Calculated properties

LiNiVO4 (lithium nickel vanadate) [Imma] | r2SCAN+U | ρ 4.36 g cm⁻³; vs expt.: LiNiVO4 (spinel, Fd-3m): density 4.328 g/cm³ (X-ray density)
Ca2Ag2In [P4/mbm] | r2SCAN | ρ 5.44 g cm⁻³ | formation energy ΔEcp relative to the most competing phases 26 meV atom⁻¹ | cohesive energy 2.84 eV atom⁻¹ | DOS at the Fermi level 0.51 per eV per atom